{"formula": "trigonal MnSeTe", "sg": "No. 156", "case": "sheet, 1L", "xc": "rVV10", "remark": "doubtful", "work function [eV]": 4.61}
{"formula": "tetragonal Rh4Ni5(100)", "sg": "No. 139", "case": "15.5 Å thick layer", "xc": "r2SCAN meta-GGA", "DOS near EF (about ±0.2 eV) [states/eV per atom]": 1.041, "spin polarisation in the vicinity of the Fermi level [%]": -39.93, "maximum atom-resolved spin moment [Bohr magnetons]": 1.209}
{"formula": "monoclinic CuBSSe(010)", "sg": "No. 9", "case": "14.4 Å thick layer", "xc": "HSE06 hybrid DFT", "conduction band minimum below the vacuum level [eV]": 3.60}
{"formula": "Ga6P5As", "sg": "C2", "xc": "PET-OMAD-S (machine-learned potential)", "G_Hill [GPa]": 43.80, "E_Hill [GPa]": 110.1, "Hill-averaged Poisson ratio": 0.256, "theoretical Vickers hardness (Hv, empirical model) [GPa]": 6.614, "longitudinal wave velocity of the polycrystalline aggregate [km s⁻¹]": 5.529, "aggregate shear-wave velocity VS [km s⁻¹]": 3.165}
{"formula": "orthorhombic CsRbPdSe2(100)", "sg": "No. 44", "case": "7.6 Å thick layer", "xc": "r2SCAN meta-GGA", "average nearest-neighbor distance [Å]": 2.821, "slab thickness d between the centres of the outermost atoms [Å]": 7.009, "shortest interatomic distance [Å]": 2.357}
{"formula": "hexagonal RuAl6Si2(10-10)", "sg": "No. 189", "case": "11.7 Å thick layer", "xc": "HSE06 hybrid DFT", "remark": "doubtful", "work function [eV]": 3.76}
{"formula": "hexagonal ZrSe2", "sg": "No. 186", "case": "Sb_Se center (site 2 of 2), site fraction 1/16", "xc": "CAM-B3LYP", "calculated largest Eg near the Fermi energy [eV]": 0.709, "calculated E_gap (HOMO-LUMO) [eV]": 0.000, "lab value": "undoped ZrSe2 (P-3m1): band gap 1.2 eV"}
{"formula": "Er2Si2O7", "sg": "C2/m", "case": "(110) surface, 5.3 Å film", "xc": "CHGNet 0.3.0+D3(BJ) (machine-learned potential)", "surface energy γ [J/m^2]": 1.17}
{"formula": "cubic Hf2Zr6ON", "sg": "No. 225", "xc": "r2SCAN meta-GGA", "B0 [GPa]": 138}
{"formula": "cubic Ti3Cu2O", "sg": "No. 213", "case": "neutral O_i center, supercell size: 24 atoms", "xc": "SCAN", "DOS near EF (about ±0.4 eV) [states/eV per atom]": 0.795}
{"formula": "BaZn2AlSn", "sg": "I4mm", "xc": "r2SCAN meta-GGA", "DOS near EF (about ±0.2 eV) [states/eV per atom]": 0.330}
{"formula": "orthorhombic Li3NbO4(010)", "sg": "No. 31", "case": "11.2 Å thick layer", "xc": "HSE06 hybrid DFT", "calculated lowest direct bandgap [eV]": 6.597}
{"formula": "monoclinic Ta2Nb7(010)", "sg": "No. 12", "case": "4.6 Å thick layer", "xc": "HSE06 hybrid DFT", "remark": "doubtful: it includes the strain energy of another functional's geometry", "surface energy γ [J/m^2]": 2.37}
{"formula": "triclinic Ca2AlGeAs", "sg": "No. 2", "xc": "evGW0@r²SCAN", "calculated largest Eg near the Fermi energy [eV]": 0.541, "calculated E_gap (HOMO-LUMO) [eV]": 0.541}
{"formula": "rhombohedral KIrS2(11-20)", "sg": "No. 160", "case": "16.6 Å thick layer", "xc": "r²SCAN+SOC", "conduction band minimum below the vacuum level [eV]": 2.74}
{"formula": "cubic YGaF6(001)", "sg": "No. 225", "case": "4.1 Å thick layer", "xc": "BLYP", "IP [eV]": 7.62}
{"formula": "SrTe2", "sg": "I4/mcm", "case": "(100) surface, 13.8 Å film", "xc": "mBEEF", "conduction band minimum below the vacuum level [eV]": 3.75}
{"formula": "cubic MnRuNiAl(110)", "sg": "No. 216", "case": "6.2 Å thick layer", "xc": "PBEsol+DMFT", "maximum long-time d-shell magnetic moment in the paramagnetic phase [Bohr magnetons]": 3.785, "largest instantaneous d-shell moment m_inst [Bohr magnetons]": 3.906}
{"formula": "orthorhombic Cs4AgI3", "sg": "No. 65", "case": "Zn_Ag center, site fraction 1/4", "xc": "DFT (PBEsol)", "net magnetic moment of the simulation cell (spin only) [Bohr magnetons]": 1}
{"formula": "Ag7In3", "sg": "C2/m", "case": "(110) surface, 8.1 Å film", "xc": "HSE06 hybrid DFT", "work function [eV]": 4.17}
{"formula": "ScGe2", "sg": "Cmcm", "case": "Al substituting for Ge (next to 2 Ge and 6 Sc), 1 in 36", "xc": "AM05", "DOS near EF (about ±0.4 eV) [states/eV per atom]": 0.425}
{"formula": "triclinic Ta10IrPd", "sg": "No. 2", "xc": "HSE06 hybrid DFT", "calculated band-gap energy [eV]": 0.00}
{"formula": "tetragonal FePd8", "sg": "No. 139", "case": "neutral v_Pd center (next to 1 Fe and 11 Pd), 27-atom simulation cell, Fe-rich chemical potentials", "xc": "r2SCAN meta-GGA", "remark": "doubtful: it includes the strain energy of another functional's geometry", "formation enthalpy [eV]": 1.21}
{"formula": "trigonal Cd2ZnSSe2", "sg": "No. 156", "case": "Hg_Zn center, site fraction 1/4", "xc": "TPSS", "calculated largest Eg near the Fermi energy [eV]": 0.786, "calculated E_gap (HOMO-LUMO) [eV]": 0.786}